compound & space group & theory & result \\
\hline
vanadium niobium oxide VNbO$_{4}$ & Cmmm, no. 65 & optB88-vdW & electronic density of states near the Fermi level (within about 0.2 eV) 0.552 states/eV per atom; spin polarisation near the Fermi level 81.32 %; max. atomic spin moment m$_{s}$ 1.483 Bohr magnetons \\
Al2B2N3Sb & R3m & PBE+D3(BJ) & electronic density of states near the Fermi level (within about 0.2 eV) 0.106 states/eV per atom \\